Computed values

ωB97M-V//ωB97X-D3(BJ) gives the gas-phase dissociation Hf(NMe2)2(OiPr)⁻ → Hf(NMe2)(OiPr) + NMe2⁻ (remark: not checked against measurements) a 0 K dissociation energy of 3.36 eV.
ωB97M-V//ωB97X-D3(BJ) gives the gas-phase reaction Ag(OH)⁻ → Ag + OH⁻ (remark: not checked against measurements) a 0 K dissociation energy of 1.76 eV.
ωB97M-V//ωB97X-D3(BJ) gives the gas-phase dissociation InCpMe⁻ (rearranged) → InMe⁻ + Cp (remark: not checked against measurements) a 0 K dissociation energy of 2.86 eV.
ωB97M-V//ωB97X-D3(BJ) gives the gas-phase dissociation NCO⁻ → CN⁻ + O (parent molecule: the neutral radical of the isocyanato ligand) (remark: not checked against measurements) a 0 K dissociation energy of 5.46 eV.
ωB97M-V//ωB97X-D3(BJ) gives the gas-phase dissociation Si(OH)(OEt)3⁺ → Si(OEt)3 + OH⁺ (remark: not checked against measurements) a 0 K dissociation energy of 9.51 eV.
ωB97M-V//ωB97X-D3(BJ) gives the gas-phase dissociation Si(OMe)(OEt)⁻ → Si(OMe)⁻ + OEt (remark: not checked against measurements; a structure keeps a stray imaginary mode; more diffuse functions might bind the anion more; the ion is at best metastable) a 0 K dissociation energy of 4.10 eV.
ωB97M-V//ωB97X-D3(BJ) predicts that the gas-phase reaction TaClBr⁻ → TaCl⁻ + Br (remark: not checked against measurements; includes a large, rough spin-orbit shift; a ground state's spin is unsure) has a 0 K dissociation energy of 4.76 eV.
ωB97M-V//ωB97X-D3(BJ) gives the gas-phase dissociation SnF2(NH2)2⁻ → SnF2(NH2)⁻ + NH2 (remark: not checked against measurements) a 0 K dissociation energy of 1.02 eV.
ωB97M-V//ωB97X-D3(BJ) predicts that the gas-phase dissociation SnMeBr2⁺ → SnMeBr + Br⁺ (remark: not checked against measurements) has a 0 K dissociation energy of 6.06 eV.
ωB97M-V//ωB97X-D3(BJ) gives the reaction HfCl3(NH2)⁺(g) → HfCl2(NH2)(g) + Cl⁺(g) (remark: not checked against measurements) a 0 K dissociation energy of 8.42 eV.
ωB97M-V//ωB97X-D3(BJ) predicts that the gas-phase dissociation SiF3(OPh)⁻ → SiF3 + OPh⁻ (remark: not checked against measurements; the ion is at best metastable) has a 0 K dissociation energy of 2.04 eV.
ωB97M-V//ωB97X-D3(BJ) predicts that the gas-phase dissociation AlCl2Br⁺ → AlClBr + Cl⁺ (remark: not checked against measurements) has a 0 K dissociation energy of 7.11 eV.
ωB97M-V//ωB97X-D3(BJ) predicts that the gas-phase dissociation CuCp(NH3)⁺ → Cu(NH3) + Cp⁺ (remark: not checked against measurements) has a 0 K dissociation energy of 4.86 eV.
ωB97M-V//ωB97X-D3(BJ) predicts that the gas-phase dissociation AlMe2(OH)⁻ → AlMe2 + OH⁻ (remark: not checked against measurements; the ion is at best metastable) has a 0 K dissociation energy of 3.74 eV.
ωB97M-V//ωB97X-D3(BJ) predicts that the reaction ZrOCl⁺(g) → ZrCl(g) + O⁺(g) (remark: not checked against measurements; a ground state's spin is unsure) has a 0 K dissociation energy of 14.43 eV.
ωB97M-V//ωB97X-D3(BJ) predicts that the gas-phase reaction SiF2ClBr⁻ → SiFClBr⁻ + F (remark: not checked against measurements) has a 0 K dissociation energy of 4.38 eV.